Q: What does rev-vdW-DF2 give for a 4-layer WSe<sub>2</sub> slab with stacking order AbA BcB CaC AbA (site letters run upward, cations lowercase and anions uppercase, doped between two symmetric gate electrodes, Fermi statistics at 300 K, nuclei fixed) (remark: not checked against measurements)?
A: The carrier density in layer 3 from the bottom normalized to the total of 1×10¹³ holes/cm² is 0.45, the carrier density in layer 4 from the bottom normalized to the total of 1×10¹³ holes/cm² is 0.22, the carrier density in layer 1 from the bottom normalized to the total of 0.3×10¹³ holes/cm² is 0.04, the carrier density in layer 2 from the bottom normalized to the total of 0.3×10¹³ holes/cm² is 0.26, the carrier density in layer 3 from the bottom normalized to the total of 0.3×10¹³ holes/cm² is 0.49 and the carrier density in layer 4 from the bottom normalized to the total of 0.3×10¹³ holes/cm² is 0.21.